Computed values

Task: estimate the mBEEF result for Ni5Cu6 in No. 12 (remark: doubtful: it includes the strain energy of another functional's geometry).
Answer: ΔHf 0.06 eV per atom

Task: estimate the DFT-LDA result for CaAgSb in No. 62.
Answer: ΔHf -0.76 eV per atom